Computed values

Formula & Symmetry & Case & Functional & Remark & Result \\
\hline
AgLaCa₂F₈ & No. 139 & temperature: 300, mass of: Ag, mass: 300.0 & Boltzmann equation in r2SCAN, with Ag's mass set to 300 & - & orientation-averaged phonon thermal conductivity at room temperature from the Boltzmann transport equation using r²SCAN and a modified mass for one element 2.22 W m⁻¹ K⁻¹; largest principal value of the r2SCAN BTE lattice thermal conductivity tensor at room temperature with the mass of one element artificially altered 2.24 W m⁻¹ K⁻¹; lattice thermal conductivity along the least conductive direction at room temperature (BTE, r2SCAN, one element's atomic mass modified) 2.19 W m⁻¹ K⁻¹; r2SCAN-BTE phonon thermal conductivity anisotropy factor (highest/lowest direction) at room temperature after changing the atomic mass of one element 1.03; direction-averaged κ_L at room temperature without isotope scattering (r2SCAN phonon BTE, modified atomic mass for one element) 2.23 W m⁻¹ K⁻¹; mean phonon Γ/ω at room temperature (r2SCAN BTE, atomic mass of one species altered) 4.87 % \\
ordered CdSiAs₀.₅P₁.₅ & No. 5 & - & r2SCAN+rVV10 & - & elastic shear modulus 40 GPa; Young's modulus E 103 GPa \\
CaGeO3 wollastonite & P-1 & - & Boltzmann equation in r2SCAN & - & off-diagonal share of the lattice thermal conductivity at room temperature from r2SCAN Boltzmann transport 21.44 %; highest-to-lowest directional ratio of lattice thermal conductivity κ_l at room temperature obtained by solving the BTE with r2SCAN force constants 1.37; κ_lat along the lowest-conductivity axis (T = 300 K, r²SCAN) 2.25 W m⁻¹ K⁻¹; mean fractional phonon linewidth at room temperature from r²SCAN Boltzmann transport calculations 3.94 %; orientation-averaged phonon thermal conductivity at room temperature from r²SCAN Boltzmann transport calculations 2.70 W m⁻¹ K⁻¹ \\
AgPr₂Si₃ & No. 44 & - & r2SCAN & 4f levels left out & calculated VBM–CBM gap 0.00 eV \\
CoReWB₂ & No. 44 & (110) surface plane, nonmagnetic calculation & r2SCAN & - & vacuum work function 4.93 eV \\
tin ditelluride & No. 164 & - & Boltzmann equation in r2SCAN+rVV10 & relaxed again to a c axis 6% shorter than its try's & r2SCAN average phonon linewidth-to-frequency ratio at room temperature 3.1 % \\
TcHfB₂ & No. 62 & - & PBEsol with the coupling to phonons & - & linear specific heat coefficient 4.99 mJ/(mol K²) \\
YGaN2 & Pmc21 & - & G0W0 from r2SCAN, before the exciton & - & calculated G₀W₀ quasiparticle gap (excitonic effects neglected) 2.31 eV \\